| crystal | symmetry | functional | remark | result |
|---|---|---|---|---|
| PtPdNi4 | F-43m | PBEsol+SOC | - | net magnetic moment 0.49 μB per atom |
| Ga4S4TeSe | Imm2 | r²SCAN | doubtful: the k-mesh, or the interpolation on it, may be too coarse | mean linear thermal expansion coefficient at 300 K 8.208 10⁻⁶/K; mean Grüneisen parameter at 300 K 0.522 |